First-principles data

We ran RPBE on r2SCAN geometries on Cr migration by the interstitial mechanism in TiAlN2 (space group I41/amd) (an ordered alloy) (remark: not checked against measurements) and found that its migration barrier (along [001]) is 0.52 eV, its migration barrier (in all three dimensions) is 0.66 eV and its solution energy at the highest saddle (against bulk Cr) is 8.33 eV.
We ran PBEsol on HSE06 geometries on the Ga–Mg complex (Ga$_{Al}$–Mg$_{Al}$) in alpha-aluminium oxide (charge 0, spin 1/2, about C1 symmetry, nucleus: O with 3 Al at 1.87 to 2.01 Å and 1 Ga at 1.89 Å, 2.85 Å from the atom with the most spin) and found that its isotropic ¹⁷O hyperfine coupling a is 0.50 MHz, its axial ¹⁷O hyperfine coupling b (A∥ = a + 2b) is -4.84 MHz, its quadrupole coupling eQVzz/h of ¹⁷O is -2.91 MHz and its net spin on the atom (in its Voronoi cell) is 0.028 electrons.
When the reaction Ta-N + NH3 → Ta-NH2 + H-N of one molecule with one Ta-N bond in vitreous Ta$_3$N$_5$ (lowest among the bonds of this kind examined) is calculated with rev-vdW-DF2 on r2SCAN+rVV10 geometries (remark: the same calculation in r2SCAN+rVV10 missed its lab check on reaction energies; a learned potential made the glass; the search is unsure in glasses with a metal; the attacked bond doesn't fully break), the reaction energy (from the free gas and the empty glass, negative if favourable) is -0.50 eV.
When a Ga atom (bonded to 4 O; 2.99 Å from the defect) at interstitial H (charge -1; as H on metal; nearest metals Zn at 1.7 Å, In at 2.0 Å, Ga at 3.0 Å, In at 3.3 Å and Zn at 3.4 Å) in amorphous In-Ga-Zn-O (In:Ga:Zn = 3:2:1) is calculated with LAK on r2SCAN geometries (remark: such values missed their lab check; a learned potential made the glass; usually not the lowest form at this charge; includes a lasting rearrangement of the glass), the quadrupole coupling C_Q of ⁷¹Ga is 27.5 MHz.
When the reaction Ti(HCOO)* + 3 F* → Ti vacancy + TiF3(HCOO)(g) at a top Ti atom (originally bonded to 4 O and 2 F) on fluorinated anatase TiO$_2$(101) at 10.3 F/nm² (cell area 1.16 nm²) is calculated with r2SCAN+rVV10 (remark: not checked against measurements), the desorption energy of the etch product is 3.54 eV.
When the decomposition of CH$_3$CH(CH$_3$)NCHCH* into CH$_3$CH(CH$_2$)NCHCH* and H* over Ni/Si-terminated NiSi(010) (lattice constants ordered b < a < c) is calculated with harmonic transition-state theory on rev-vdW-DF2 (remark: this method missed its lab check on barriers), the log10 of the forward rate constant in s⁻¹ (200 °C) is 2.9, the log10 of the forward rate constant in s⁻¹ (300 °C) is 4.5, the log10 of the forward rate constant in s⁻¹ (400 °C) is 5.6 and the log10 of the backward rate constant in s⁻¹ (300 °C, per site at unit coverages) is 0.6.
When the Ga–S complex (Ga$_{As}$–S$_{As}$) in zinc blende gallium(III) arsenide (q = -1) is calculated with r²SCAN (remark: such values missed their lab check, which had only other elements; one k-point can split like atoms by about 0.3 eV), the initial-state Ga 2p binding-energy shift from the perfect crystal (one atom 1.4 Å from the defect's centre) is -0.55 eV, the initial-state Ga 2p binding-energy shift from the perfect crystal (one atom 2.0 Å from the defect's centre) is -2.30 eV, the initial-state Ga 2p binding-energy shift from the perfect crystal (mean over 2 atoms 3.1 Å from the defect's centre, the lower in value of 2 sorts there) is -1.01 eV, the initial-state Ga 2p binding-energy shift from the perfect crystal (mean over 2 atoms 3.1 Å from the defect's centre, the higher in value of 2 sorts there) is 0.30 eV, the initial-state Ga 2p binding-energy shift from the perfect crystal (one atom 4.2 Å from the defect's centre, the lower in value of 2 sorts there) is -0.97 eV and the initial-state Ga 2p binding-energy shift from the perfect crystal (one atom 4.2 Å from the defect's centre, the higher in value of 2 sorts there) is 0.31 eV.
We ran r2SCAN + T-matrix on a Mg-for-C substitution (Mg$_{C}$) in 4H-silicon carbide (magnesium shifted off the quasicubic carbon position in the 4H phase, relaxed geometry, net charge +2, 2 unpaired electrons) (remark: not checked against measurements; the defect's scattering is probably a little low; a charged defect's resonance can depend on the cell's size; leaves out scattering by the defect's spin or reorientation) and found that its lowest resonant phonon-scattering frequency (sharp or broad, from the scattering phase shifts) is 3.5 THz.